Simulation summary

With HSE06-D3(BJ)//r²SCAN+rVV10, we obtain for the reaction Ge2H6(g) + Cl* → GeH3* + GeH3Cl(g) (exchange with a surface group; the two bonds swap partners) at a surface Si atom that is rebonded to a step on Cl-covered Si(001)-2×1 with rebonded SB steps (4.73 nm² cell) (remark: not checked against measurements; other bonds change too; the product isn't quite the equation's) a ΔE_rxn from the separated reactants to the separated products of 1.34 eV, a pre-desorption reaction energy, from separated reactants to adsorbed products of 1.02 eV and a product desorption energy of 0.32 eV.